Simulation summary

Mg₂Ag₃F₇ [I4/mmm] / r2SCAN / cell volume per atom: 13 Å^3/atom
MoK₂Cl₆ [I4/mmm] / r²SCAN linear response, mean field / mean-field Néel temperature T_N from linear-response theory: 36 K
LaAuSn [F-43m], no spin / r2SCAN / E_f: -1.0 eV per atom
Zr₂CuS₄ [Fd3̄m] / r2SCAN / magnetic moment per atom: 0.0 μB/atom